Computed values

Ga for Si in plane 4 (site 1, with 2 Ge and 2 Si as neighbours) at a contact of amorphous Ti0.50(Si,Ge)0.50 on Si0.5Ge0.5, sample 14 by DFT-r2SCAN => volume added by the dopant 1.12 Å³, energy left once the dopant is taken out 0.00082 eV, volume change left once the dopant is taken out, in size 0.20 Å³
P for Si in plane 3 (site 1, with 2 Ge and 2 Si as neighbours) at a contact of amorphous Ti0.50(Si,Ge)0.50 on Si0.5Ge0.5, sample 2 by DFT-r2SCAN => volume added by the dopant 0.440 Å³, energy left once the dopant is taken out 0.00067 eV, volume change left once the dopant is taken out, in size 0.083 Å³
amorphous Ti0.50Si0.50 contact on Si (sample 1) with Sn at void site 2 of the film, next to 3 Ti and 6 Si atoms by DFT-r2SCAN => volume added by the dopant 16.0 Å³, energy left once the dopant is taken out 0.00022 eV, volume change left once the dopant is taken out, in size 0.0099 Å³
As for Si in plane 3 (site 1, with 2 Ge and 2 Si as neighbours) at a contact of amorphous Ti0.50(Si,Ge)0.50 on Si0.5Ge0.5, sample 1 by DFT-r2SCAN => volume added by the dopant 2.78 Å³, energy left once the dopant is taken out 0.0013 eV, volume change left once the dopant is taken out, in size 0.21 Å³
boron dopant replacing silicon at film site 2, next to 4 Ti and 4 Si atoms, in sample 3 of an amorphous Ti0.50Si0.50 contact to silicon by DFT-r2SCAN => volume added by the dopant -5.38 Å³, energy left once the dopant is taken out 0.00040 eV, volume change left once the dopant is taken out, in size 0.14 Å³
aluminum replacing silicon at site 1 (surrounded by 1 Ti and 4 Si) in atomic plane 1 of sample 23 of an amorphous Ti0.50Si0.50 contact on silicon by DFT-r2SCAN => volume added by the dopant -0.334 Å³, energy left once the dopant is taken out -0.00011 eV, volume change left once the dopant is taken out, in size 0.0023 Å³
Se for Si in plane 1 (site 1, with 2 Ge and 2 Si as neighbours) at a contact of amorphous Ti0.50(Si,Ge)0.50 on Si0.5Ge0.5, sample 11 by DFT-r2SCAN => volume added by the dopant 4.70 Å³, energy left once the dopant is taken out 0.00084 eV, volume change left once the dopant is taken out, in size 0.31 Å³
P for Si in plane 1 (site 1, with 4 Si as neighbours) at a contact of amorphous Ti0.33Si0.67 on Si, sample 3 by DFT-r2SCAN => volume added by the dopant -2.01 Å³, energy left once the dopant is taken out 0.0017 eV, volume change left once the dopant is taken out, in size 0.13 Å³
substitutional B on Si site 1 (2 Ge and 2 Si neighbors) in layer 3 of the a-Ti0.50(Si,Ge)0.50/Si0.5Ge0.5 interface (sample 6) by DFT-r2SCAN => volume added by the dopant -12.8 Å³, energy left once the dopant is taken out -6e-05 eV, volume change left once the dopant is taken out, in size 0.049 Å³
indium replacing silicon at site 4 (surrounded by 1 Ti and 4 Si) in atomic plane 2 of sample 15 of an amorphous Ti0.50Si0.50 contact on silicon by DFT-r2SCAN => volume added by the dopant 9.73 Å³, energy left once the dopant is taken out 0.0065 eV, volume change left once the dopant is taken out, in size 0.57 Å³
As-doped a-Ti0.50Si0.50/Si contact (wide sample 5, dopant on Si site 7 in plane 1, coordination: 1 Ti + 3 Si) by DFT-r2SCAN => volume added by the dopant 3.08 Å³, energy left once the dopant is taken out 0.0023 eV, volume change left once the dopant is taken out, in size 0.078 Å³